* Pca2_1 Hf₀.₅Zr₀.₅O₂ (011) slab in vacuum (8 cation layers), polar axis c, Hf and Zr in alternate planes, with 1 × (O²⁻ added on the positive face and O²⁻ taken off on the negative face) per 37 Å² cell: r2SCAN+rVV10 (remark: not checked against measurements; it may have no barrier to the lower form; only metastable) mean metal–ligand bond distance ⟨d⟩ in metal layer 7 numbered from the positive polar face 2.123 angstrom, mean metal–ligand bond distance ⟨d⟩ in metal layer 8 numbered from the positive polar face 2.050 angstrom
* Pca2_1 HfO₂ (101) slab in vacuum (8 cation layers), polar axis c, with 1 HF taken up on each face per 36 Å² cell: r2SCAN+rVV10 (remark: not checked against measurements) mean metal–ligand bond distance ⟨d⟩ in metal layer 7 numbered from the positive polar face 2.105 angstrom, mean metal–ligand bond distance ⟨d⟩ in metal layer 8 numbered from the positive polar face 2.065 angstrom